Simulation summary

AgTeCl6 [Fm-3m, cubic] by PBEsol → near-Fermi-level density of states (DOS, window half-width ≈ 0.4 eV) 0.158 states/eV per atom
NaTcCl6 [R-3m, rhombohedral] by PBEsol → near-Fermi-level density of states (DOS, window half-width ≈ 0.4 eV) 0.988 states/eV per atom
Co5Te6 [R-3, rhombohedral] by TM → near-Fermi-level density of states (DOS, window half-width ≈ 0.4 eV) 0.725 states/eV per atom
Hf4Ti3N7 [R3m, rhombohedral], O incorporated on the N sublattice (site 7 of 7), 14.3% O by PBEsol → near-Fermi-level density of states (DOS, window half-width ≈ 0.4 eV) 0.376 states/eV per atom
Y3Sn7 [Cmmm], neutral Sn vacancy (site 3 of 4), 30-atom cell by LDA → near-Fermi-level density of states (DOS, window half-width ≈ 0.4 eV) 0.411 states/eV per atom
HfNbTi3C5 [I4mm, tetragonal], neutral Ti vacancy (site 2 of 3), 50-atom cell by r²SCAN+D3(BJ) → near-Fermi-level density of states (DOS, window half-width ≈ 0.4 eV) 0.229 states/eV per atom
TaNb2Mn3 [P4/mmm, tetragonal], neutral Mn vacancy (next to 4 Nb and 4 Ta), 24-atom cell by AM05 → near-Fermi-level density of states (DOS, window half-width ≈ 0.4 eV) 0.564 states/eV per atom
LaSc4Ni5 [P4/mmm] by SOGGA → near-Fermi-level density of states (DOS, window half-width ≈ 0.4 eV) 0.720 states/eV per atom
Ti3CAsN [P-3m1, trigonal], neutral N-on-As antisite defect, 48-atom cell by r²SCAN → near-Fermi-level density of states (DOS, window half-width ≈ 0.4 eV) 0.381 states/eV per atom
TaNiSi [P-62m, hexagonal], neutral Si vacancy (next to 3 Ni and 6 Ta), 27-atom cell by HSE06 → near-Fermi-level density of states (DOS, window half-width ≈ 0.4 eV) 0.433 states/eV per atom
AgCu3Al6 [P3m1, trigonal], Hg incorporated on the Al sublattice (site 2 of 6), 1 in 18 by TM → near-Fermi-level density of states (DOS, window half-width ≈ 0.4 eV) 0.293 states/eV per atom
chromium metal [Pm-3n, cubic] by OFR2 → near-Fermi-level density of states (DOS, window half-width ≈ 0.4 eV) 0.764 states/eV per atom
MnFe4CoNi2 [P2/m, monoclinic], neutral Mn-on-Co antisite defect, 32-atom cell by HSE06 (remark: doubtful: the run may have ended in a false, metastable or unconverged electronic or spin state) → near-Fermi-level density of states (DOS, window half-width ≈ 0.4 eV) 0.420 states/eV per atom, spin polarization around the Fermi energy -48.79 %, total spin magnetic moment of the cell 72.3 Bohr magnetons
AlB2 [P6/mmm] by optPBE-vdW → near-Fermi-level density of states (DOS, window half-width ≈ 0.4 eV) 0.126 states/eV per atom
Zr8C5N3 [R-3m, rhombohedral], P incorporated on the C sublattice (site 1 of 3), 10% P by r²SCAN → near-Fermi-level density of states (DOS, window half-width ≈ 0.4 eV) 0.238 states/eV per atom
Ga5NAs4 [Imm2, orthorhombic] by SG4 → near-Fermi-level density of states (DOS, window half-width ≈ 0.4 eV) 0.035 states/eV per atom
β-molybdenum diboride, Re incorporated on the Mo sublattice, 1 in 8 by mBEEF → near-Fermi-level density of states (DOS, window half-width ≈ 0.4 eV) 0.263 states/eV per atom
LaZn2Al2 [I4/mmm], Hg substituting for Al, 1 in 10 by r²SCAN → near-Fermi-level density of states (DOS, window half-width ≈ 0.4 eV) 0.332 states/eV per atom
TaRu2Pt [P4/mmm, tetragonal], neutral Ta vacancy, 32-atom cell by PBEsol → near-Fermi-level density of states (DOS, window half-width ≈ 0.4 eV) 0.911 states/eV per atom
ScCo4Al8 [I4/mmm, tetragonal], neutral Al-on-Co antisite defect, 26-atom cell by PBEsol (remark: doubtful: it relaxed to a cell whose proportions differ from the given one's by over 8%) → near-Fermi-level density of states (DOS, window half-width ≈ 0.4 eV) 0.566 states/eV per atom
YIn3Te4 [R-3m, rhombohedral], neutral Y vacancy, 32-atom cell by r²SCAN → near-Fermi-level density of states (DOS, window half-width ≈ 0.4 eV) 0.281 states/eV per atom
LaY2ScP4 [P2/m] by HSE12s → near-Fermi-level density of states (DOS, window half-width ≈ 0.4 eV) 0.064 states/eV per atom
Hf2NbAl [Cmcm, orthorhombic], neutral H interstitial, 32-atom cell by HSE06 → near-Fermi-level density of states (DOS, window half-width ≈ 0.4 eV) 0.670 states/eV per atom
Ti2Te [C2/m, monoclinic] by vdW-DF-C09 → near-Fermi-level density of states (DOS, window half-width ≈ 0.4 eV) 1.007 states/eV per atom